r2SCAN meta-GGA run on Li2TlRhO4 in P2/m finished: mean bond length between the Tl site and its 6 nearest neighbours = 2.275 angstrom
HSE06 hybrid DFT run on K2TlCsI4 in P2/m finished: mean bond length between the Tl site and its 6 nearest neighbours = 3.652 angstrom